Simulation summary

crystal	case	functional	remark	result
Zr(NMe2)4 adsorbed on bare Ge(100), with buckled dimers (p(2×2))	0.78 intact molecules per nm²	r²SCAN+rVV10	-	Bader charge on the adsorbate (net, positive for electron loss) 0.14 e; shift in the local vacuum level above the surface upon adsorption -1.33 eV
SiMe3(OEt) adsorbed on bare Ru(0001)	0.99 intact molecules per nm²	r²SCAN+rVV10	at best metastable, as a reacted form is lower in r2SCAN+rVV10	Bader charge on the adsorbate (net, positive for electron loss) -0.03 e; change in surface work function due to the adsorbate -1.50 eV
P adatom on Si-terminated tetragonal MoSi2(112)	-	rev-vdW-DF2	the surface itself rearranges	Bader charge on the adsorbate (net) -1.05 e; ΔWF on adsorption, 1.24 nm² per adsorbate 0.04 eV; upper end of the adsorbate's harmonic vibrational spectrum 343 cm⁻¹
Ni(MeCp)2 adsorbed on bare Cu(111)	1.14 intact molecules per nm²	r²SCAN+rVV10	-	Bader charge on the adsorbate (net, positive for electron loss) 0.09 e; change in surface work function due to the adsorbate -1.41 eV; adsorbate magnetic moment, Hirshfeld spin analysis, magnitude 1.71 μ_B